amorphous SiO2 with 4.1 OH per 100 Å² of surface, reaction [C8H17O3P]H* + Hf(NMe2)4 → [C8H17O3P]Hf(NMe2)3* + HNMe2 (Hf(NMe2)4 = tetrakis(dimethylamido)hafnium) at a full inhibitor layer of octylphosphonic acid (bound by OctPO3H2 + OH* → PC8H18O3* + H2O; 4.1 per nm²), less one molecule per cell,, A = 1.45 nm², P = 10 Pa by transition-state theory on r2SCAN+rVV10 (remark: not checked against measurements; a higher saddle may lie on the way; an unconfirmed saddle; one patch of a glass that a learned potential made; the reference layer relaxed to a lower form; the separated products may be too high; the slab has a lower form; with estimated vibrations) → log10 of the net rate per site in s⁻¹, ignoring competing reactions (150 °C) 2.0, log10 of the net rate per site in s⁻¹, ignoring competing reactions (250 °C) 1.0, log10 of the net rate per site in s⁻¹, ignoring competing reactions (350 °C) 0.4
clean NiSi(010) (Pnma setting, b the shortest axis), reaction [C4H9S]* + Hf(NMe2)4 → NMe2* + [C4H9S]Hf(NMe2)3 (Hf(NMe2)4 = tetrakis(dimethylamido)hafnium) at a full inhibitor layer of butanethiol (bound by BuSH → C4H9S* + H*; 4.4 per nm²), less one molecule per cell,, A = 1.13 nm², P = 10 Pa by transition-state theory on optB88-vdW//r2SCAN+rVV10 (remark: not checked against measurements; crowded by its periodic images; from a constrained structure, not a true saddle; other bonds change too; the reference layer relaxed to a lower form; the slab has a lower form; with estimated vibrations) → log10 of the net rate per site in s⁻¹, ignoring competing reactions (150 °C) -24.2, log10 of the net rate per site in s⁻¹, ignoring competing reactions (250 °C) -20.9, log10 of the net rate per site in s⁻¹, ignoring competing reactions (350 °C) -18.7
clean TiN(100), tricarbonyl(trimethylenemethane)ruthenium adsorbed on a full inhibitor layer of p-toluidine (bound by toluidine → C7H8N* + ½ H2; 5.6 per nm²), less one molecule per cell,, 1.78 nm² supercell by rev-vdW-DF2//r2SCAN+rVV10 (remark: not checked against measurements; its electronic state is in doubt) → molecular adsorption energy (negative if bound) -0.42 eV
amorphous Al2O3 with 7.2 OH per 100 Å² of surface, reaction O-H* + MoCl5 → O-MoCl4* + HCl at a full inhibitor layer of pinacolborane (bound by HBpin + H* → BC6H12O2* + H2; 2.7 per nm²), less one molecule per cell,, 1.11 nm² supercell by rev-vdW-DF2//r2SCAN+rVV10 (remark: not checked against measurements; one patch of a glass that a learned potential made; the slab has a lower form) → transition-state energy (relative to the separated reactants) 0.03 eV, activation barrier (from the adsorbed state) 1.10 eV, shift of the transition-state energy by the inhibitor (inhibited less uninhibited surface, each at its best site) 1.04 eV, reaction energy (from the separated reactants to the adsorbed products) -0.80 eV, reaction energy (from the separated reactants to the separated products) -1.08 eV
bare (110) face of tungsten, reaction [C4H9S]* + SiH2(NEt2)2 → NEt2* + [C4H9S]SiH2(NEt2) (SiH2(NEt2)2 = bis(diethylamino)silane) at a full inhibitor layer of butanethiol (bound by BuSH → C4H9S* + ½ H2; 6.1 per nm²), less one molecule per cell,, A = 1.48 nm², P = 10 Pa by transition-state theory on optB88-vdW//r2SCAN+rVV10 (remark: not checked against measurements; from a constrained structure, not a true saddle; the reference layer relaxed to a lower form; with estimated vibrations) → log10 of the rate constant of the reaction from the adsorbed state in s⁻¹ (250 °C) -33.0
(0001) facet of hexagonal La2O3 bearing 10.0 hydroxyl (OH) groups per square nanometer, tricarbonyl(2,3-dimethylbutadiene)ruthenium adsorbed, 1.20 nm² supercell by transition-state theory on rev-vdW-DF2//r2SCAN+rVV10 (remark: not checked against measurements; the slab has a lower form; the surface has many forms, and lower ones may exist) → Arrhenius activation energy of molecular desorption (250 °C) 0.53 eV, log10 of the rate constant of molecular desorption in s⁻¹ (150 °C) 11.6, log10 of the rate constant of molecular desorption in s⁻¹ (250 °C) 12.8
bare (111) face of iridium, tricarbonyl(trimethylenemethane)ruthenium adsorbed on a full inhibitor layer of aniline (bound by aniline → aniline*; 1.3 per nm²), 1.59 nm² supercell by rev-vdW-DF2//r2SCAN+rVV10 (remark: not checked against measurements) → molecular adsorption energy (negative if bound) -0.64 eV
bare (0001) face of ruthenium, reaction [C4H11O3Si]H* + HfCl4 → [C4H11O3Si]HfCl3* + HCl at a full inhibitor layer of butyltrihydroxysilane (bound by Si(nBu)(OH)3 → SiC4H11O3* + ½ H2; 5.1 per nm²), 1.57 nm² supercell by rev-vdW-DF2//r2SCAN+rVV10 (remark: not checked against measurements) → transition-state energy (relative to the separated reactants) 1.11 eV, activation barrier (from the adsorbed state) 1.43 eV, reaction energy (from the separated reactants to the adsorbed products) 1.07 eV, reaction energy (from the separated reactants to the separated products) 0.91 eV
bare (111) face of copper, (2,4-dimethylpentadienyl)(ethylcyclopentadienyl)ruthenium adsorbed on a full inhibitor layer of butanethiol (bound by BuSH → C4H9S* + ½ H2; 6.1 per nm²), less one molecule per cell,, A = 1.48 nm², P = 10 Pa by transition-state theory on r2SCAN+rVV10 (remark: not checked against measurements; with estimated vibrations) → log10 of the equilibrium fractional coverage by the intact molecule, ignoring reactions (250 °C) -9.7
β-Si3N4(0001) terminated with 6.0 Cl/nm² and 6.0 NH/nm², reaction Cl* + HfCp(NMe2)3 → NMe2* + Hf(C5H5)Cl(NMe2)2 (HfCp(NMe2)3 = (cyclopentadienyl)tris(dimethylamido)hafnium), 1.50 nm² supercell by r2SCAN+rVV10 (remark: not checked against measurements) → reaction energy (from the separated reactants to the adsorbed products) -1.30 eV, reaction energy (from the separated reactants to the separated products) -0.84 eV, desorption energy of the gaseous product 0.46 eV
clean c-TaN(100), distorted, aniline adsorbed, 1.54 nm² supercell by r2SCAN+rVV10 (remark: not checked against measurements; a structure isn't fully relaxed; the ideal slab's distortion is peculiar to this cell) → molecular adsorption energy (negative if bound) -2.37 eV
Si(100) (2×1) reconstructed surface with every dimer atom capped by one Cl, reaction Cl* + Hf(NEtMe)4 → NEtMe* + HfCl(NEtMe)3 (Hf(NEtMe)4 = tetrakis(ethylmethylamido)hafnium), 1.18 nm² supercell by r2SCAN+rVV10 (remark: this method missed its lab check on barriers; a lower path may exist) → transition-state energy (relative to the separated reactants) 0.59 eV
amorphous HfO2 with 6.7 OH per 100 Å² of surface, reaction [C4H9S]* + ZnEt2 → Et* + [C4H9S]ZnEt (ZnEt2 = diethylzinc) at a full inhibitor layer of butanethiol (bound by BuSH + OH* → C4H9S* + H2O; 3.3 per nm²), 1.19 nm² supercell by rev-vdW-DF2//r2SCAN+rVV10 (remark: not checked against measurements; one patch of a glass that a learned potential made) → reaction energy (from the separated reactants to the separated products) 0.96 eV
bare Mo(110), reaction MoO2Cl2 → MoO2Cl2* (between the inhibitors) at a full inhibitor layer of octylphosphonic acid (bound by OctPO3H2 → PC8H18O3* + ½ H2; 5.9 per nm²), less one molecule per cell,, 1.54 nm² cell, gas at 10 Pa by transition-state theory on rev-vdW-DF2//r2SCAN+rVV10 (remark: not checked against measurements; from a constrained structure, not a true saddle; the reference layer relaxed to a lower form; the top may be a constrained point on the way into the layer; with estimated vibrations) → Arrhenius activation energy of the reaction from the adsorbed state (400 °C) 1.43 eV, log10 of the rate constant of the reaction from the adsorbed state in s⁻¹ (400 °C) 1.2, log10 of the reaction probability per collision (400 °C) -10.7
non-crystalline RuO2 skin on Ru(0001) carrying 3.8 OH groups per nm² (native oxide of ruthenium, modelled), reaction MoCl5 → MoCl4* + Cl* at a full inhibitor layer of 3-hexyne (bound by hexyne → C6H10*; 0.6 per nm²), A = 1.57 nm², P = 10 Pa by transition-state theory on rev-vdW-DF2//r2SCAN+rVV10 (remark: not checked against measurements; from a constrained structure, not a true saddle; its electronic state is in doubt; one patch of a glass that a learned potential made; the product can fall back, so it assumes a further step that takes 1 s; with estimated vibrations) → log10 of the net rate per site in s⁻¹, ignoring competing reactions (250 °C) 0.1, log10 of the net rate per site in s⁻¹, ignoring competing reactions (400 °C) -3.0, log10 of the net rate per site in s⁻¹, ignoring competing reactions (550 °C) -5.1
amorphous Si2N2O slab bearing NH2 (1.7 nm⁻²), OH (3.4 nm⁻²) and NH (3.4 nm⁻²), bis(ethylbenzene)molybdenum adsorbed, 1.18 nm² supercell by HSE06-D3(BJ)//r2SCAN+rVV10 (remark: not checked against measurements; one patch of a glass that a learned potential made; the slab has a lower form) → molecular adsorption energy (negative if bound) -1.09 eV